Compound	Symmetry	Case	Functional	Result
Ti4Al3	I4/mmm, tetragonal	-	r²SCAN	mean density of states in a window of roughly ±0.2 eV centred on EF 1.009 states/eV per atom
RhCu5	Cmmm, orthorhombic	[100], [001] shear strain component = +5.4%	HSE12s	mean density of states in a window of roughly ±0.2 eV centred on EF 0.245 states/eV per atom; strain energy 6.662 meV/atom; shear component of the stress tensor 3.308 GPa